Crystal & Space group & Case & Method & Remark & Result \\
\hline
1T-PtS$_2$ monolayer, free-standing, with one top-side S point vacancy and one Hf atom & - & - & HSE06+rVV10 on r2SCAN+rVV10 geometries & not checked against measurements; assumes that the spin changes freely; a lower state that displaces an atom of the sheet isn't counted; a site away from the opening is lower & barrier to pass through the sheet from its deepest site 3.69 eV \\
near-interface oxygen vacancy in a-HfO$_2$/a-InGa$_3$Zn$_2$O$_8$ & - & 0.2 Å into the amorphous HfO2 from interface 1, total charge +2, reaction: H in the O vacancy + H on a nearby anion → the vacancy + H2 & HSE06 + transition-state theory with a kT/h prefactor & one path at one site in one model; an end point may not be fully relaxed; the reactants have a lower arrangement; not checked against measurements & log10 of the zero-point-corrected forward rate per second (at 125 °C) 10.5; log10 of the zero-point-corrected forward rate per second (at 400 °C) 11.7 \\
surface reaction MoCl$_5$* + SiH$_3$* ⟶ MoCl$_4$* + SiH$_3$Cl* on the Si-terminated Mo$_3$Si(110) slab & - & - & rev-vdW-DF2 & this method puts whole depositions too far uphill & reaction energy (each species adsorbed separately) -0.51 eV \\
O in place of one Si atom 4.2 Å below the Si-terminated MnP-type RhSi(011) surface & - & axes b < a < c, O relaxes off the site & rev-vdW-DF2 & - & height of O above the clean surface's top atoms -4.13 Å; displacement of O from the lattice site 1.00 Å; distance from O to the nearest Si 1.82 Å; distance from O to the nearest Rh 2.17 Å; Bader charge of O -1.37 e; largest displacement of a host atom 0.30 Å \\
Zn(Me-amd) adsorbed on Co(0001) & - & Me-amd: N,N'-dimethylacetamidinate & r2SCAN+rVV10//rev-vdW-DF2 & the same calculation in rev-vdW-DF2 missed its lab check; some starts fell apart, so it may be short-lived & formation energy (against Zn(s), CH4(g), NH3(g) and H2(g)) 3.78 eV \\
the reaction CH3C(C)CH2* → CH3C(C)CH* + H* on Al-terminated Al3Ti(110) & - & - & rev-vdW-DF2 & - & C-H distance in the transition state (breaking bond) 1.61 Å; magnitude of the transition state's imaginary frequency (rigid slab) 1136 cm-1; net Bader charge on the adsorbate in the transition state -2.89 e; zero-point correction to the forward barrier -0.23 eV \\
amorphous InGaZnO4 & - & O atom (bonded to 2 In, 1 Ga and 1 Zn; 3.43 Å from the defect) at an O vacancy (charge +2; the missing O was bonded to 2 In and 1 Zn; nearest metals Zn at 2.0 Å, In at 2.1 Å, In at 2.3 Å, Zn at 2.7 Å and Zn at 3.1 Å) & r²SCAN & such values missed their lab check; a learned potential made the glass & quadrupole coupling C_Q of ¹⁷O -3.41 MHz; field-gradient asymmetry η 0.11 \\
monoclinic hafnia & P2$_1$/c & O vacancy defect (Vac$_\text{O}$), O site (4 × Hf, 2.14–2.25 Å), q = 0 & r²SCAN & such values missed their lab check & initial-state O 1s binding-energy shift from the perfect crystal (one atom 2.5 Å from the defect's centre, the lower in value of 2 sorts there) 0.09 eV; initial-state O 1s binding-energy shift from the perfect crystal (one atom 2.5 Å from the defect's centre, the higher in value of 2 sorts there) 0.18 eV; initial-state O 1s binding-energy shift from the perfect crystal (mean over 2 atoms 2.6 Å from the defect's centre) 0.11 eV; initial-state O 1s binding-energy shift from the perfect crystal (one atom 2.7 Å from the defect's centre) 0.05 eV; initial-state O 1s binding-energy shift from the perfect crystal (mean over 2 atoms 2.9 Å from the defect's centre) 0.01 eV; initial-state O 1s binding-energy shift from the perfect crystal (one atom 3.0 Å from the defect's centre) 0.03 eV \\
dissociative electron attachment to gas-phase MoO$_2$Cl yielding Cl⁻ and MoO$_2$ & - & - & r2SCAN-D4//ωB97X-D3(BJ) & not checked against measurements & thermochemical threshold energy at 0 K 1.06 eV \\
interstitial H near the Si(001)/Si$_4$O$_5$N$_2$ interface & - & depth 2.5 Å in Si (interface 2), bonded to 2 Si in charge state +1 and to 1 Si in charge state -1 & HSE06 & one site in one model; a metastable level; its depth differs with its charge; this method missed its lab check & transition level above valence band of amorphous Si4O5N2 (0/-1) 2.84 eV; transition level below conduction band of amorphous Si4O5N2 (0/-1) 3.16 eV \\
Nb$_5$Si$_3$B & P6$_3$/mcm & DFT-r2SCAN optimised crystal structure & HSE06 + Boltzmann transport with a constant relaxation time & the same calculation in r2SCAN missed its lab check on Hall coefficients for a constant mean free path; the mean Hall coefficient's sign depends on the scattering that is assumed & ordinary weak-field Hall coefficient at 295 K (negative if electron-like) (field along a) -5.11 ×10⁻¹⁰ m³/C; ordinary weak-field Hall coefficient at 295 K (negative if electron-like) (field along c) 1.51 ×10⁻¹⁰ m³/C; ordinary weak-field Hall coefficient at 295 K (negative if electron-like) (averaged over directions) -2.90 ×10⁻¹⁰ m³/C \\
gas-phase dissociative ionization e⁻ + SiI(NMe2)3 → SiI(NMe2)2⁺ + NMe2 + 2 e⁻ & - & - & PBE0-D3(BJ)//ωB97X-D3(BJ) & not checked against measurements & thermochemical threshold energy at 0 K 9.71 eV \\
OH-terminated amorphous TiO$_2$ (4.1 OH nm⁻²) & - & HfCl4 adsorbed on a full inhibitor layer of butanethiol (bound by BuSH + OH* → C4H9S* + H2O; 2.7 per nm²), less one molecule per cell,, cell footprint 1.46 nm², gas pressure set to 10 Pa & transition-state theory on ωB97M-V//r2SCAN+rVV10 & not checked against measurements; one patch of a glass that a learned potential made; with estimated vibrations & log10 of the equilibrium fractional coverage by the intact molecule, ignoring reactions (250 °C) 0.0 \\
bare W(110) & - & reaction C4H10O3P* + H2O → BuPO3H2 + OH* at a full inhibitor layer of butylphosphonic acid (bound by BuPO3H2 → PC4H10O3* + ½ H2; 5.4 per nm²), 1.48 nm² cell & RPBE//r2SCAN+rVV10 & r2SCAN+rVV10 missed its lab check on layers' densities and losses; other bonds change too & reaction energy (from the separated reactants to the adsorbed products) 1.94 eV; reaction energy (from the separated reactants to the separated products) -0.90 eV; desorption energy of the gaseous product -2.84 eV \\
diamond (carbon) & - & Au substitutional (Au$_\text{C}$) & HSE06 & - & zero phonon line (hole capture at charge -1) 3.49 eV; relaxation energy (hole capture at charge -1) 0.21 eV; mean phonon energy (hole capture at charge -1) 91 meV; classical barrier to nonradiative capture (hole capture at charge -1) 13.00 eV; emission peak if radiative (hole capture at charge -1) 3.28 eV; emission width at 300 K (hole capture at charge -1) 0.33 eV \\
dissociative attachment process e + SiOI → O + SiI⁻ in the gas phase & - & - & r2SCAN-D4//ωB97X-D3(BJ) & not checked against measurements & thermochemical threshold energy at 0 K 4.21 eV \\
Langmuir–Hinshelwood step H* + TiCl$_2$* → TiCl* + HCl* over silicon-terminated C49-TiSi$_2$(021) (a < c < b cell) & - & - & rev-vdW-DF2 & this method missed its lab check; only an estimate, as no saddle converged & activation barrier from the separately adsorbed reactants 1.44 eV \\
wurtzite zinc oxide & - & oxygen divacancy (Vac$_\text{O}$–Vac$_\text{O}$), lowest formation energy configuration for each q & r²SCAN & the pair may not be bound; not checked against measurements & lowest principal value of the elastic dipole (positive if it expands the crystal) (charge 0) -18.2 eV; middle principal value of the elastic dipole (positive if it expands the crystal) (charge 0) -17.6 eV; highest principal value of the elastic dipole (positive if it expands the crystal) (charge 0) -15.4 eV \\
the gas-phase dissociative ionization e⁻ + CH2FCF2 → CH2=CF2 + F⁺ + 2 e⁻ & - & parent molecule: 1,1,2-trifluoroethyl radical & CCSD(T)//ωB97X-D3(BJ) & not checked against measurements & thermochemical threshold energy at 0 K 19.23 eV \\
the gas-phase protolysis Pt(acac)2 + HCl → Pt(acac)Cl + Hacac & - & Hacac: acetylacetone (enol), acac: acetylacetonate & ωB97X-D3(BJ) & - & Pt-Cl distance (new bond in the first product) 2.22 Å; Pt-Cl Mayer bond order (new bond in the first product) 0.96; Hirshfeld charge on the Pt in the first product 0.23 e; H-O distance (new bond in the second product) 1.01 Å; H-O Mayer bond order (new bond in the second product) 0.86 \\
ferroelectric t-BaTiO$_3$(001) (P4mm) between (001)-oriented iron plates with no voltage across them & - & 17 cation planes thick, ending in TiO2, bcc Fe strained to fit the film, abrupt single-domain model, at the interface that the polarization points away from & r2SCAN+rVV10 & not checked against measurements & areal density of contacts from the film's O to the electrode's Fe 12.7 per nm²; shortest length of contacts from the film's O to the electrode's Fe 1.94 Å; mean length of contacts from the film's O to the electrode's Fe 1.94 Å; areal density of contacts from the film's Ti to the electrode's Fe 31.8 per nm²; shortest length of contacts from the film's Ti to the electrode's Fe 2.88 Å; mean length of contacts from the film's Ti to the electrode's Fe 3.00 Å \\
surface reaction acac(ads) → CH$_3$C(O)CC(CH$_3$)O(ads) + H(ads) on Ir(111) & - & acac: acetylacetonate & optB88-vdW//rev-vdW-DF2 & the same calculation in rev-vdW-DF2 missed its lab check & activation barrier from the adsorbed reactant 0.51 eV \\
In$_2$O$_3$ with an amorphous structure & - & In atom (neighbours O at 2.12, 2.14, 2.18, 2.21, 2.22 and 2.29 Å; nearest metal In at 3.00 Å; 4.63 Å from the defect) at an O vacancy holding one H (charge 0; as H on metal; the missing O was bonded to 3 In; nearest metals In at 1.6 Å, In at 2.1 Å, In at 2.4 Å, In at 3.1 Å and In at 3.8 Å) & r²SCAN & a learned potential made the glass; this form is never the stable one in HSE06 & net s spin on the atom (in its PAW sphere) 0.003 electrons; net p spin on the atom (in its PAW sphere) 0.003 electrons; net d spin on the atom (in its PAW sphere) 0.002 electrons \\
gas-phase reaction IrO2 → IrO + O & - & - & a collision-limit estimate on r2SCAN-D4//PBE0-D3(BJ) with Lindemann falloff & not checked against measurements; spin-orbit coupling is treated only roughly & log10 of an upper bound on the rate constant in s⁻¹ (300 °C, in 100 Pa of N2) -40.0 \\